{"compound": "Bi4STe2Se3", "space_group": "Cm", "method": "GLLB-SC", "harmonic mean of the directional hole effective masses [m_0]": 0.340}
{"compound": "Mo", "system": "(001) film, thickness ≈ 8 Å, W substituted for the outermost Mo", "method": "HSE06 hybrid DFT", "density of electronic states g(E) within roughly 0.2 eV on either side of the Fermi level [states/eV per atom]": 0.619}